First-principles data

crystal	space group	functional	remark	formation energy [eV per atom]
AsSe2S3F	No. 1	BEEF-vdW	doubtful: it relaxed to a cell whose proportions differ from the given one's by over 8%	-0.40
Mg7HgO8	No. 166	r2SCAN	-	-2.65
TiW2RuN2	No. 44	r²SCAN+SOC	-	-0.45
GdCoSi	No. 129	PBEsol	-	-0.79